First-principles data

Within mBEEF, As1 Cs1 Zn1 [P6₃/mmc] is found to have a ΔEf of -0.49 eV/atom.
Within PET-MAD-S 1.6+D3(BJ) (machine-learned potential), Cs2 Ga1 H6 Na1 [Fm3̄m] is found to have a ΔEf of -0.21 eV/atom.
Al1 Ca3 Ga2 La3 Si3 [C2] was studied in WC (remark: doubtful: it includes the strain energy of another functional's geometry), where its ΔEf equals -0.60 eV/atom.
Ag8 Hf1 Sc1 [P4/m] was studied in optB88-vdW, where its ΔEf equals -0.13 eV/atom.
Ag1 Ga4 In1 S4 Se4 [P4̄2m] was studied in PBEsol+D3 (remark: doubtful: it includes the strain energy of another functional's geometry), where its ΔEf equals -0.57 eV/atom.
Within SevenNet-l3i5 (machine-learned potential), Cd1 Mg3 O6 Zn2 [P3m1] is found to have a ΔEf of -1.94 eV/atom.
Within rVV10, Br1 Cl2 I3 Sc2 [P1] is found to have a ΔEf of -1.92 eV/atom.
Within PBEsol, WVO4 [Imm2] is found to have a ΔEf of -2.02 eV/atom.
Within LDA, Cd5 Pb1 Se6 [R3] is found to have a ΔEf of -0.46 eV/atom.
Within mBEEF, Ba3 Hf1 O9 Ti2 [P3̄m1] is found to have a ΔEf of -3.49 eV/atom.
Within r²SCAN, Sn1 Te4 Ti1 [I4̄] is found to have a ΔEf of -0.34 eV/atom.
MnCo3 [Pm-3m] was studied in LAK, where its ΔEf equals -0.08 eV/atom.
Within r²SCAN, Ag1 Al1 O5 S1 [C2/c] is found to have a ΔEf of -1.72 eV/atom.
Within PBEsol, Ag1 Ba1 Te3 Y1 [Cmcm] is found to have a ΔEf of -1.27 eV/atom.
Mo1 Ta2 W3 [Amm2] was studied in AM05 (remark: doubtful: it includes the strain energy of another functional's geometry), where its ΔEf equals -0.11 eV/atom.
Within N12, Ta2Pt [I4/mmm] is found to have a ΔEf of -0.38 eV/atom.